DFT results

We ran DFT-PBEsol on FePd2Ni4 (C2/m) and found that its volume is 11.8 Å³ per atom. We ran DFT-PBE on orthorhombic In$_{2}$SeS (Pmn2$_{1}$) and found that its volume is 27.6 Å³ per atom. When the point defect Mo$_{\mathrm{Ta}}$ in orthorhombic AgTaS$_{3}$ (Cmcm) (substitution level 1/6) is calculated with DFT-r2SCAN, the substitution energy is 2.12 eV. We ran PET-MAD-S 1.6 (machine-learned potential) on Al4AsP3 (P-43m) and found that its volume is 21.1 Å³ per atom. When the point defect Sn$_{\mathrm{Ti}}$ in 1T-titanium diselenide (substitution level 1/9) is calculated with r2SCAN+D3(BJ), the density of states within about 0.4 eV of the Fermi level is 0.274 states/eV per atom. When InGa3As4 (P3m1) is calculated with DFT-PBEsol (remark: doubtful: the cell and its end members may not have kept one structure), the energy of mixing from InAs and GaAs in the P63mc structure is 22.73 meV/atom. When the neutral point defect In$_{\mathrm{Al}}$ (site 2 of 2) in tetragonal InAl$_{3}$P$_{4}$ (I$\bar{4}$2m) (32-atom supercell) is calculated with DFT-HSE06, the computed widest gap near the Fermi level is 2.282 eV and the computed gap between filled and empty levels is 2.282 eV. When a neutral N interstitial in ZrTiN2 (R-3m) (28-atom cell) is calculated with DFT-PBE, the density of states within about 0.4 eV of the Fermi level is 0.366 states/eV per atom. We ran r2SCAN+SOC on an orthorhombic YGe$_{3}$(001) slab (Cmcm) (9.7 Å thin film) (remark: doubtful: it includes the strain energy of another functional's geometry) and found that its surface energy is 1.03 J/m². We ran rSCAN on the neutral point defect V$_{\mathrm{N}}$ in γ-tin(IV) nitride (28-atom simulation cell, Sn-rich chemical potentials) (remark: doubtful: it includes the strain energy of another functional's geometry) and found that its formation energy is 1.78 eV. We ran DFT-PBEsol on orthorhombic FeNiB (Fmmm) and found that its density of states within about 0.2 eV of the Fermi level is 0.844 states/eV per atom, its spin polarisation near the Fermi level is -6.73 % and its largest spin moment on one atom is 1.616 μB. When orthorhombic CaPd$_{2}$Si$_{2}$ (Fmmm) is calculated with DFT-PBE, the volume is 17.7 Å³ per atom. When the (11-20) surface of In2GaAs3 (P3m1) (6.4 Å film) is calculated with DFT-HSE06, the electron affinity is 4.30 eV. Experiment gives AlAs (F-43m) an electron affinity of 3.5 eV (300 K). When a zinc-blende aluminum arsenide(110) slab (F$\bar{4}$3m) (12.2 Å thin film) is calculated with PBEsol+D3(BJ), the electron affinity is 4.28 eV. When an isolated sheet of NbPtS$_{4}$ is calculated with DFT-PBE, the lattice constant a is 3.528 Å, the lattice constant b is 6.036 Å, the mean distance to the nearest neighbour is 2.435 Å, the height between the outermost atoms is 2.854 Å and the mean distance from Pt to its 6 nearest neighbours is 2.429 Å. We ran DFT-PBEsol on a monoclinic NiCuSe$_{2}$S$_{2}$(110) slab (P2/m) (11.6 Å thin film) and found that its mean distance to the nearest neighbour is 2.267 Å, its distance between the film's outermost nuclei is 10.05 Å and its shortest distance between two atoms is 2.103 Å. When an orthorhombic cobalt monoboride(001) slab (Pnma) (7.8 Å thin film) is calculated with MACE-MPA-0 (machine-learned potential), the surface energy is 2.58 J/m². We ran DFT-PBE on a (0001) thin film of lanthanum (≈9-Å-thick layer) and found that its density of states within about 0.2 eV of the Fermi level is 2.100 states/eV per atom. We ran DFT-PBEsol on Sn substituting for Si in Ni2SiO4 (Fd-3m) (1 in 4) (remark: doubtful) and found that its substitution energy is 3.84 eV. We ran HSE06@PBE on a phenacite-type germanium(IV) nitride(0001) slab (6.2 Å thin film) and found that its ionization energy is 7.07 eV. We ran DFT-r2SCAN on orthorhombic CoSBr (Pmmn) (remark: doubtful: the gap is so narrow that the bands may be crossed or inverted) and found that its computed smallest direct gap is 0.132 eV. When a tetragonal Sr$_{2}$ScVO$_{6}$(100) slab (I4/m) (8.3 Å thin film) is calculated with SevenNet-l3i5 (machine-learned potential), the surface energy is 0.84 J/m². When an isolated sheet of orthorhombic tungsten telluride (Pmn2$_{1}$) (2 monolayers) is calculated with DFT-PBEsol, the density of states within about 0.2 eV of the Fermi level is 0.184 states/eV per atom. When rhombohedral NaLiTaNbS$_{6}$ (R3) is calculated with DFT-PBE, the hole mass (harmonic mean over directions) is 1.075 m_e and the highest zone-centre vibration of the computed cell is 447.4 cm⁻¹. We ran PET-OMat-S (machine-learned potential) on monoclinic TiVO$_{4}$ (Pc) and found that its volume is 10.6 Å³ per atom. When tetragonal SnSi$_{2}$ (I$\bar{4}$m2) is calculated with HSE06@PBE, the computed smallest direct gap is 0.826 eV. When a Na3As-type sodium antimonide(0001) slab (14.3 Å thin film) is calculated with SCAN (remark: doubtful: it includes the strain energy of another functional's geometry), the surface energy is 0.30 J/m². We ran SCAN on the (001) surface of KSbSe2 (P2/c) (18.8 Å film) and found that its computed band gap is 1.22 eV. When a tetragonal Mn$_{2}$NiSi(100) slab (I$\bar{4}$m2) (5.4 Å thin film) is calculated with PW91, the work function is 4.51 eV. We ran SevenNet-0 (machine-learned potential) on the neutral point defect v$_{\mathrm{S}}$ (next to 3 Mo) in trigonal MoVS$_{2}$Se$_{2}$ (P3m1) (24-atom cell, μ$_{i}$ = μ$_{i}$(pure element)) (remark: doubtful: it includes the strain energy of another functional's geometry) and found that its formation energy is 2.38 eV. When orthorhombic TiGeSi (Fdd2) is calculated with PW91, the density of states within about 0.4 eV of the Fermi level is 0.362 states/eV per atom. We ran PET-OMAD-S (machine-learned potential) on the point defect Bi$_{\mathrm{Te}}$ (site 4 of 5) in trigonal HfPt$_{2}$SeTe$_{5}$ (P3m1) (substitution level 1/20) (remark: doubtful: it includes the strain energy of another functional's geometry) and found that its substitution energy is 0.09 eV.